Simulation summary

wurtzite AlN doped with Sc (33.3% of all cation sites), with the dopants restricted to alternating c-planes, unstrained single-domain Al₃₂Sc₁₆N₄₈ supercell / HSE06 hybrid DFT / piezoelectric stress coefficient e33 1.97 C m⁻² / piezoelectric stress coefficient e31 -0.62 C m⁻² / piezoelectric stress coefficient e15 -0.29 C m⁻² / effective piezoelectric stress coefficient e31,f of a clamped film -1.71 C m⁻²
fourth transition state in the aqueous cleavage of the Si-O bond of SiF2-O in the ring SiF2O(SiH2O)2 (a cluster model of strained SiO2) by HF2⁻, 3 further explicit waters, etchant at 1 mol/L, associative path; at this point: Si-O breaks and H transfer / B3LYP-D4/C-PCM / silicon–oxygen separation along the bond to the leaving group 2.414 Å / imaginary frequency (absolute value) 68 1/cm
bare W(110) surface, reaction HfCp(NMe2)3 → Hf(C5H5)(NMe2)2* + NMe2* (HfCp(NMe2)3 = (cyclopentadienyl)tris(dimethylamido)hafnium) at a full inhibitor layer of ethanethiol (bound by EtSH → C2H5S* + ½ H2; 6.1 per nm²), less one molecule per cell,, 1.48 nm² supercell, gas pressure 10 Pa / transition-state theory on rev-vdW-DF2//r2SCAN+rVV10 (remark: not checked against measurements; from a constrained structure, not a true saddle; the final products' energy is unknown; the inhibitors move aside, over an unknown barrier; with estimated vibrations) / base-10 logarithm of the per-site net rate in s⁻¹ at 150 °C, assuming no competing reactions -43.2 / base-10 logarithm of the per-site net rate in s⁻¹ at 250 °C, assuming no competing reactions -36.3 / base-10 logarithm of the per-site net rate in s⁻¹ at 350 °C, assuming no competing reactions -31.6
a-HfO₂ with a surface OH coverage of 6.7 per nm², reaction O-H* + HfCp(NMe2)3 → O-Hf(C5H5)(NMe2)2* + HNMe2 (HfCp(NMe2)3 = (cyclopentadienyl)tris(dimethylamido)hafnium) at a full inhibitor layer of hexanethiol (bound by HexSH + OH* → C6H13S* + H2O; 4.2 per nm²), less one molecule per cell,, 1.19 nm² supercell, gas pressure 10 Pa / transition-state theory on rev-vdW-DF2//r2SCAN+rVV10 (remark: not checked against measurements; a surface atom is drawn up, over an unknown barrier; an unconfirmed saddle; one patch of a glass that a learned potential made; with estimated vibrations) / base-10 logarithm of the per-site net rate in s⁻¹ at 150 °C, assuming no competing reactions -20.4 / base-10 logarithm of the per-site net rate in s⁻¹ at 250 °C, assuming no competing reactions -17.8 / base-10 logarithm of the per-site net rate in s⁻¹ at 350 °C, assuming no competing reactions -16.1
Langmuir–Hinshelwood step Al(CH₃)₃Cl* + Rh(CO)₂* → Al(CH₃)₂Cl* + Rh(CH₃)(CO)₂* on Rh(111) / optB88-vdW//rev-vdW-DF2 (remark: this method puts whole depositions too far uphill; a pose with a barely broken bond is lower) / reaction energy E_rxn, non-interacting separate adsorbates -1.04 eV
gas-phase ion-pair formation e⁻ + Ge(NHMe)(NEtMe) → Ge(NHMe)⁻ + NEtMe⁺ (rearranged) + e⁻ / ωB97M-V//ωB97X-D3(BJ) (remark: not checked against measurements; a ground state's spin is unsure) / minimum energy thermochemically required for the reaction at 0 K 8.02 eV
amorphous SiO2 with 4.1 OH per nm², reaction [C2H2N3]* + Mo(CO)6 → [C2H2N3]Mo(CO)5* + CO at a full inhibitor layer of 1,2,4-triazole (bound by triazole + OH* → C2H2N3* + H2O; 3.4 per nm²), less one molecule per cell,, 1.45 nm² cell, gas at 10 Pa / transition-state theory on ωB97M-V//r2SCAN+rVV10 (remark: not checked against measurements; from a constrained structure, not a true saddle; one patch of a glass that a learned potential made; the slab has a lower form; with estimated vibrations) / base-10 logarithm of the per-site net rate in s⁻¹ at 150 °C, assuming no competing reactions -10.1 / base-10 logarithm of the per-site net rate in s⁻¹ at 250 °C, assuming no competing reactions -8.2 / base-10 logarithm of the per-site net rate in s⁻¹ at 350 °C, assuming no competing reactions -7.0
the gas-phase ion-pair formation e⁻ + ZnH(SiMe3) → Zn(SiMe3)⁺ + H⁻ + e⁻ / r2SCAN-D4//ωB97X-D3(BJ) (remark: not checked against measurements) / minimum energy thermochemically required for the reaction at 0 K 8.49 eV
gas-phase reaction SiF3N(CH3)2 → CH3NCH2 + SiHF3 / r2SCAN-D4//PBE0-D3(BJ) (remark: the same calculation in ωB97M-V missed its lab check on main-group barriers) / enthalpy of activation at 298 K for a single step 311.3 kJ/mol
nitrogen substituting for oxygen in amorphous indium gallium zinc oxide (In:Ga:Zn = 2:3:1), O site originally coordinated by two Ga (1.83, 1.87 Å) and one In (2.16 Å), Fermi level at the CBM, referenced to ½N₂ and ½O₂ / HISS (remark: a learned potential made the glass; not checked against measurements, and a related check on crystals missed; a single hole may be bound too weakly; one site in one model) / formation energy at charge 0 5.02 eV
Lu₅Tl₃ [P6₃/mcm, No. 193], r2SCAN-relaxed structure / GGA-PBEsol / vF (Fermi-surface average) 1.96 ×10⁵ m/s
gaseous B2Cl4, name: diboron tetrachloride / r2SCAN-D4//ωB97X-D3(BJ) (remark: not checked against measurements) / EA_v 0.45 eV / VDE (anion) 2.37 eV